Simulation summary

methylated amorphous SiO2 (a model of SiOCH), with 2.8 Si-CH3 and 1.4 OH per nm², reaction O-H* + butanal → O-(butanal·H)*, 1.45 nm² cell, gas at 10 Pa | transition-state theory on ωB97M-V//r²SCAN+rVV10 (remark: r2SCAN+rVV10 missed its lab check on sticking probabilities; one patch of a glass that a learned potential made; the slab may have a lower form) | Arrhenius activation energy of the surface reaction starting from the adsorbed state at 250 °C 1.84 eV | decadic logarithm of the rate coefficient in s⁻¹ for reaction out of the adsorbed state at 250 °C -5.5 | log kb (base 10, backward reaction, s⁻¹) at 250 °C -3.7 | log10 of the forward turnover frequency in s⁻¹ at 250 °C, neglecting the reverse reaction -11.2